Computed values

| formula | symmetry | case | method | remark | electron affinity [eV] | lab value |
|---|---|---|---|---|---|---|
| orthorhombic zinc telluride (ZnTe) | Pmmn | (0 1 0) face, film thickness 13.2 Å | BEEF-vdW | - | 3.8 | ZnTe (F-43m): electron affinity = 3.5 eV (300 K) |
| monoclinic ordered W₀.₆Mo₀.₄SSe | Cm | 2D sheet, 2L | r2SCAN-L | doubtful | 3.8 | - |
| monoclinic TaSnO₃ | C2 | (1 0 0) face, film thickness 7.7 Å | HSE12 | - | 4.9 | - |
| orthorhombic cesium tribromide (CsBr₃) | Pnma | (0 1 0) face, film thickness 6.5 Å | PBEsol | - | 3.8 | - |
| trigonal ordered Cd₀.₂₅Hg₀.₅Zn₀.₂₅S | P3m1 | (112̄0) face, film thickness 10.1 Å | r2SCAN+rVV10 | - | 4.6 | - |
| HgZnS2 | - | (100) film, about 10 Å thick (on the ordered crystal's own axes), with Te for the outermost S | LDA | - | 4.4 | - |
| monoclinic Mg₃SSe₂ | Cc | (0 1 0) face, film thickness 12.4 Å | LDA | - | 3.8 | - |
| monoclinic Ba₂CN₂Br₂ | C2/m | (0 1 0) face, film thickness 9.2 Å | r²SCAN | - | 1.3 | - |